We ran HISS on an O vacancy with 2 Y substituting for 2 adjacent Hf near the monoclinic HfO₂(001)/amorphous SiO₂ interface (0.7 Å from interface 1 in m-HfO₂) (remark: one site in one model; the same calculation in HSE06 missed its lab check) and found that its height of the 0/-1 charge-state transition level above the valence band maximum of monoclinic HfO₂ is 5.81 eV.